Simulation summary

DFT-r2SCAN predicts that Ni$_{9}$AlSn$_{2}$ (P4/mmm) has a density of states at the Fermi energy including spin-orbit interaction of 0.49 per eV per atom.
DFT-r2SCAN predicts that NpAm2N4 (Pbam) has a density of states at the Fermi energy including spin-orbit interaction of 1.16 per eV per atom.
r2SCAN+rVV10 gives Ba$_{4}$SbAs$_{2}$ (I$\bar{4}$2d) a density of states at the Fermi energy including spin-orbit interaction of 0.96 per eV per atom.
r2SCAN+rVV10 predicts that ordered Zr$_{0.5}$Ti$_{0.5}$Te$_{2}$ (C2/m) has a density of states at the Fermi energy including spin-orbit interaction of 0.33 per eV per atom.
DFT-r2SCAN gives ScPtAs (P-62m) a density of states at the Fermi energy including spin-orbit interaction of 0.10 per eV per atom.
DFT-r2SCAN predicts that Hf₃AuN (Pm-3m) has a density of states at the Fermi energy including spin-orbit interaction of 0.50 per eV per atom.
DFT-r2SCAN gives CaIr$_{4}$Ge$_{6}$ (I$\bar{4}$2m) a density of states at the Fermi energy including spin-orbit interaction of 0.15 per eV per atom.
DFT-r2SCAN predicts that Pt$_{2}$NbAl (P4/mmm) has a density of states at the Fermi energy including spin-orbit interaction of 0.61 per eV per atom and an E$_{coh}$ (SOC) of 5.92 eV per atom.
DFT-r2SCAN predicts that PtCu$_{2}$Zn (P4/mmm) has a density of states at the Fermi energy including spin-orbit interaction of 0.20 per eV per atom and an E$_{coh}$ (SOC) of 3.92 eV per atom.
DFT-r2SCAN predicts that Ca$_{12}$Pd$_{6}$Bi (Im$\bar{3}$) has a density of states at the Fermi energy including spin-orbit interaction of 0.52 per eV per atom.
DFT-r2SCAN gives La$_{3}$Mg$_{3}$Pd$_{2}$Pt (P$\bar{6}$2m) a density of states at the Fermi energy including spin-orbit interaction of 0.78 per eV per atom.
DFT-r2SCAN predicts that orthorhombic U has a density of states at the Fermi energy including spin-orbit interaction of 1.96 per eV per atom.